Calculated properties

Q: What does DFT-r2SCAN give for a (010)-oriented surface of AgCuAl (No. 11) (6.6 Å slab) (remark: doubtful)?
A: The density of states within about 0.2 eV of the Fermi energy is 0.367 states/eV per atom.

Task: estimate the DFT-HSE06 result for the (100) surface of CdZn2SeTe2 (I-4m2) (4.3 Å film).
Answer: theoretical lowest direct band-gap energy E_dir 2.625 eV

Q: What does HISS give for an ultrathin sheet of In₂SeS (No. 31) (3 layers thick)?
A: The theoretical energy band gap is 2.14 eV.

Task: estimate the revTPSS result for a Sb dopant on a S site in Ti₂N₂S (No. 194) (site fraction 1/6).
Answer: density of states within about 0.4 eV of the Fermi energy 0.177 states/eV per atom

Q: What does TM give for a neutral F interstitial in K₄H₂ClBr (No. 10) (supercell of 32 atoms)?
A: The net spin magnetization integrated over the cell is 1 μB and the maximum site-projected spin moment is 0.041 μB.

Q: What does DFT-HSE06 give for a neutral O vacancy defect (site 1 of 6) in MgSc₂VO₆ (No. 1) (30-atom host supercell, chemical potentials taken from the elemental phases)?
A: The ΔEf is 4.60 eV.

Task: estimate the DFT-r2SCAN result for a (112̄0)-oriented surface of Zr₆AlN (No. 148) (8.4 Å slab).
Answer: electron work function 3.54 eV

Task: estimate the AM05 result for fcc Fe.
Answer: density of states within about 0.4 eV of the Fermi energy 1.274 states/eV per atom, spin polarization ratio near the Fermi energy -52.04 % and maximum site-projected spin moment 2.624 μB
Experimentally, Fe (Fm-3m) has an ordered moment of 0.7 μB (γ (fcc), for Fe, approximate, metastable γ-Fe at low temperature).

Task: estimate the TM result for the (11-20) surface of AuIn2SnBi (P3m1) (4.5 Å film).
Answer: theoretical energy band gap 0.00 eV

Q: What does MACE-MPA-0+D3(BJ) (machine-learned potential) give for MgV₂O₂F₈ (No. 12)?
A: The compression modulus is 16 GPa.

Q: What does N12-SX give for the (100) surface of Cs2TeCl4Br2 (I4/mmm) (11.3 Å film)?
A: The CBM depth below vacuum is 3.38 eV.

Task: estimate the PET-MAD-S 1.6 (machine-learned potential) result for Sc₂HfIr₃ (No. 123).
Answer: volume per atom 17.0 Å³/atom

Q: What does DFT-r2SCAN give for a Pd dopant on an Ag site in L12 Ag₃In (site fraction 1/24)?
A: The a-axis lattice constant is 4.177 Å, the average of the 12 shortest interatomic distances from the doping site is 2.929 Å and the relative change in volume per atom is -0.574 %.

Task: estimate the DFT-PBEsol result for a sheet of Sb3AsS6 (remark: doubtful).
Answer: ionization potential (IP) 5.41 eV

Q: What does DFT-r2SCAN give for Zr₂PdAl₂ (No. 127)?
A: The a-axis lattice constant is 6.492 Å, the c-axis lattice parameter is 4.378 Å, the volumetric mass density is 6.171 g cm⁻³, the mean NN distance is 2.626 Å and the minimum nearest-neighbour distance is 2.505 Å.

Task: estimate the DFT-HSE06 result for a S dopant on an O site in Ba₂YSnO₆ (No. 225) (site fraction 1/18).
Answer: density of states within about 0.4 eV of the Fermi energy 0.095 states/eV per atom

Q: What does DFT-r2SCAN give for a Sb dopant on a Ga site in zinc-blende GaAs (3.7% Sb doping)?
A: The a-axis lattice constant is 5.705 Å and the relative change in volume per atom is 2.062 %.

Task: estimate the DFT-r2SCAN result for Ga₁₂Al₉Ge₂P₁₉ (No. 1) (intermediate defect pair).
Answer: d_min(Ge–Ge) 5.474 Å

Q: What does DFT-r2SCAN give for a (001)-oriented surface of MnTiF₆ (No. 225) (4.0 Å slab)?
A: The CBM depth below vacuum is 5.06 eV.

Q: What does DFT-PBEsol give for a Br dopant on a Se site in Mg₄SeTe₃ (No. 160) (site fraction 1/4)?
A: The theoretical HOMO-LUMO energy gap ΔEHL is 0.000 eV.

Q: What does MS2 give for an ultrathin sheet of HfSSe (No. 11) (1 monolayer)?
A: The CBM depth below vacuum is 5.05 eV.

Task: estimate the DFT (LDA) result for the (110) surface of CdHg2Te3 (F222) (4.5 Å film) (remark: doubtful: it includes the strain energy of another functional's geometry).
Answer: surface formation energy 0.36 J m-2

Q: What does DFT-r2SCAN give for Ta2Nb2As5P3 (Cm)?
A: The a-axis lattice constant is 9.199 Å, the b-axis length is 3.375 Å and the c-axis lattice parameter is 13.47 Å.

Q: What does TM give for Au₃InSbBi (No. 11)?
A: The density of states within about 0.4 eV of the Fermi energy is 0.426 states/eV per atom.

Task: estimate the DD-r2SCANH result for pyrochlore Ca₂Nb₂O₇.
Answer: theoretical maximum gap around the Fermi energy 3.484 eV and theoretical HOMO-LUMO energy gap ΔEHL 3.484 eV
Experimentally, Ca2Nb2O7 (phase not stated) has a band gap of 4.3 eV (powder).

Q: What does DFT (LDA) give for neutral Se on the Sn site (next to 2 S, 2 Se and 2 Te) in Sn₂SSeTe₂ (No. 12) (36-atom host supercell, chemical potentials taken from the elemental phases)?
A: The ΔEf is 1.24 eV.

Q: What does DFT (LDA) give for KScS2 (R-3m)?
A: The theoretical lowest direct band-gap energy E_dir is 2.340 eV.

Task: estimate the DFT-HSE06 result for Y₂Cu₃GaGe₄ (No. 115).
Answer: density of states within about 0.4 eV of the Fermi energy 0.152 states/eV per atom

Q: What does DFT (LDA) give for a (110)-oriented surface of Al₂CO (No. 122) (7.8 Å slab) (remark: doubtful: it includes the strain energy of another functional's geometry)?
A: The surface formation energy is 2.26 J m-2.

Task: estimate the DFT-r2SCAN result for a (0001)-oriented surface of hexagonal C40 TiSi₂ (4.4 Å slab).
Answer: surface formation energy 1.90 J m-2

Task: estimate the DFT-r2SCAN result for Ga substituting for Zn in RbZn2BO3Br2 (R32) (1 in 8).
Answer: net spin magnetization integrated over the cell 1 μB

Task: estimate the DFT-r2SCAN result for neutral Sn on the Ir site in Sc₃Ir₂Sn (No. 123) (24-atom host supercell, chemical potentials taken from the elemental phases) (remark: doubtful).
Answer: ΔEf 1.72 eV